Calculated properties

Calculations on a free-standing (-111) slab of monoclinic (P21/c) ZrO<sub>2</sub> with 6 cation layers (with 2 H2O taken up on each face, doped with 2 N for O and 1 O vacancy per 44 Å² cell, dopants in the outermost cation layer) with one-shot HSE06 on r2SCAN+rVV10 orbitals and geometries (remark: not checked against measurements) yield a reaction energy for N doping by NH<sub>3</sub> with H<sub>2</sub>O given off of 1.049 eV per N. With r2SCAN+rVV10, we obtain for an isolated slab of 7 cation layers cleaved from bulk α-Al<sub>2</sub>O<sub>3</sub> (corundum, R-3c) along the (0001) plane (indexed on a 4.8 × 4.8 × 13.0 Å cell, 2×2 cell, bare, doped with 2 N for O and 1 O vacancy per 78 Å² cell, dopants in the middle layers) (remark: not checked against measurements) a reaction energy for N doping by NH<sub>3</sub> with H<sub>2</sub>O given off of 4.861 eV per N and an absolute change on doping in the vacuum-level difference between the two faces of 0.01 eV.